Computed values

formula; symmetry; system; functional; remark; electron affinity [eV]
AsSeCl; P6₃mc, hexagonal; nanosheet, 2-layer stack; r2SCAN+D3(BJ); doubtful; 6.40
CdGaAsS(112̄0); R3m, rhombohedral; 4.0 Å thick film; DFT (PBEsol); -; 3.49
Pb₄SnS₅(1 1 0); I4/m, tetragonal; 6.6 Å thick film; EV93; -; 2.52
K₃LaBr₆(112̄0); R3̄, rhombohedral; 4.1 Å thick film; DFT (r2SCAN); -; 3.30
Sb6SeTe8; C2/m; sheet, 1 layer; r2SCAN+rVV10; -; 4.28
Sc₄TiO₄Se₄(1 1 0); C2/m, monoclinic; 10.1 Å thick film; AM05; -; 4.88
In₃Al₂NP₄(0 1 0); Cm, monoclinic; 5.9 Å thick film; DFT (r2SCAN); -; 4.41
SnGe₄Si(1 0 0); I4̄m2, tetragonal; H-terminated 4.1 Å slab; MS1; -; 3.09